1. ScYB₄ (P6/mmm): isotropic Eliashberg theory in r²SCAN r2SCAN-based critical temperature within the isotropic Migdal–Eliashberg formalism 0.4 K
2. Ir₂CaSi₂ (I4/mmm): isotropic Eliashberg theory in r²SCAN r2SCAN-based critical temperature within the isotropic Migdal–Eliashberg formalism 0.0 K
3. CdLi₄B₄ (P3̄m1): isotropic Eliashberg theory in r²SCAN r2SCAN-based critical temperature within the isotropic Migdal–Eliashberg formalism 2.5 K
4. CuNaH₃ (I4/mmm): isotropic Eliashberg theory in r²SCAN r2SCAN-based critical temperature within the isotropic Migdal–Eliashberg formalism 4.7 K